La<sub>4</sub>ZnNi<sub>3</sub>O<sub>10</sub> [P-1, No. 2] | PBEsol (remark: doubtful) | mean atomic volume 12.4 A^3/atom
TaMnNiRh [I-4m2] | PET-OMat-S (machine-learned potential) | mean atomic volume 13.9 A^3/atom